Computed values

| Crystal | System | Method | Remark | Segregation energy from the ninth atomic layer to the top atomic layer, with that site's H gone to the gas as ½ H2 (negative if favourable) [eV] |
|---|---|---|---|---|
| hydrogen-covered Si(001) (2×1 reconstruction, lateral strain −3.0%) | neutral Al atom on Si's site, 2.22 nm² cell | HSE06-D3(BJ)//r2SCAN+rVV10 | r2SCAN+rVV10 missed its lab check; its electronic state is in doubt | -0.35 |